{"compound": "zinc-blende GaP", "space_group": "F-43m", "system": "Si on Ga's site next to interstitial H, charge +1, spin 1/2, about C3v symmetry, nucleus: P with 4 Ga at 2.34 to 2.36 Å, 3.56 Å from the atom with the most spin, mean of 3 alike", "method": "DD-PBE0 on HSE06 geometries", "remark": "this charge is never the stable one; the isotropic part lacks core polarization", "isotropic ³¹P hyperfine coupling a [MHz]": 30.4, "axial ³¹P hyperfine coupling b (A∥ = a + 2b) [MHz]": 3.97}